When Al<sub>2</sub>YLaO<sub>6</sub> (space group P4/mmm) (1 + 1 superlattice) is calculated with SevenNet-l3i5 (machine-learned potential), the heat of formation is -3.2 eV atom⁻¹. We ran HSE06 on In<sub>2</sub>PdCuAu<sub>6</sub> (space group P3m1) (1 + 1 superlattice) (remark: doubtful: it includes the strain energy of another functional's geometry) and found that its heat of formation is -0.1 eV atom⁻¹.